DFT results

We ran DD-r2SCANH+SOC on C4H4I2CdN2 (space group C2/c, #15) and found that its calculated band gap is 3.69 eV.

We ran N12-SX on Bi2Te3 (space group C2/m, #12) and found that its calculated band gap is 1.09 eV. Experimentally, Bi2Te3 (R-3m) has a band gap of 0.15 eV (300 K).

When Ru10CuPd (space group P-6m2, #187) is calculated with r2SCAN meta-GGA, the calculated band gap is 0.00 eV.

We ran LAK on Sn2SiPTe2 (space group P-4m2, #115) (on the lattice of Ti2SiPTe2) and found that its calculated band gap is 0.00 eV.

When Tl3WO3F3 (space group R3, #146) (at 2 GPa) is calculated with r2SCAN meta-GGA, the calculated band gap is 3.34 eV.

We ran HSE06 hybrid DFT on ZrRuFeSn (space group F-43m) (on the lattice of ZrRuFeGe) and found that its calculated band gap is 1.28 eV.

We ran HSE06 hybrid DFT on LiSc4Ir2 (space group R-3m, #166) and found that its calculated band gap is 0.00 eV.

We ran GLLB-SC on CaMg2S3 (space group C2/c, #15) and found that its calculated band gap is 5.50 eV.

When C6H12N2Te4 (space group P-1, #2) is calculated with MN15, the calculated band gap is 2.68 eV.

When Zr2PdSi2 (space group Immm, #71) (at 4.5 GPa) is calculated with r2SCAN meta-GGA, the calculated band gap is 0.00 eV.

We ran PBEsol+DMFT on Cu6BiSbSe8 (space group Amm2) (+3.6% biaxial strain in the (001) plane) and found that its calculated band gap is 0.00 eV.

We ran AM05 on Mg3Y4Ag (space group P4/mmm, #123) (on the lattice of Mg3La4Ag) and found that its calculated band gap is 0.00 eV.

We ran DFT (PBEsol) on In4Ga3P3As4 (space group R3m, #160) (at 1.5 GPa) (remark: doubtful: the gap is so narrow that the bands may be crossed or inverted) and found that its calculated band gap is 0.02 eV.

We ran SCAN on Be6CdHgS8 (space group F-43m, #216) and found that its calculated band gap is 2.79 eV.

We ran rev-vdW-DF2 on Al3PAsSb (space group P3m1, #156) and found that its calculated band gap is 0.60 eV.

We ran HSEsol on Ag2CoSnS4 (space group I-4, #82) (+1% biaxial strain in the (001) plane, other dimensions held) and found that its calculated band gap is 1.77 eV.

We ran DFT (PBEsol) on TaNi (space group Pm-3m, #221) (on the lattice of TaCu) and found that its calculated band gap is 0.00 eV.

When In4GaP4As (space group I-4m2, #119) is calculated with WC, the calculated band gap is 0.42 eV.

When InZrSc5Sn (space group Amm2) is calculated with N12, the calculated band gap is 0.00 eV.

We ran HSE06 hybrid DFT on C6H8Cl2N2Pt (space group P2/c, #13) and found that its calculated band gap is 2.98 eV.

When C2H8FN4O4P (space group Cc, #9) (at 1.5 GPa) is calculated with DSH, the calculated band gap is 9.20 eV.

We ran r2SCAN meta-GGA on In2O2Te (space group I4/mmm) (on the lattice of Bi2O2Te) and found that its calculated band gap is 0.00 eV.

We ran HSE06 hybrid DFT on Ti3AlC2 (space group P63/mmc, #194) (-3% biaxial strain in the (11-20) plane, other dimensions held) and found that its calculated band gap is 0.00 eV. When unstrained Ti3AlC2 (MAX phase, P63/mmc) is measured, the band gap is 0 eV (a metal, no gap).

We ran M11 on Au2HgSiS3Se (space group Cm, #8) (on the lattice of Ag2HgSiS3Se) (remark: doubtful) and found that its calculated band gap is 5.44 eV.